DFT results

BaCa$_{3}$SbTe$_{2}$Cl (space group No. 71) was studied in AM05 (remark: doubtful: the cell and its end members may not have kept one structure), where its energy of mixing from Ba4SbTe2Cl and Ca4SbTe2Cl in the I4/mmm structure equals 28.92 meV/atom.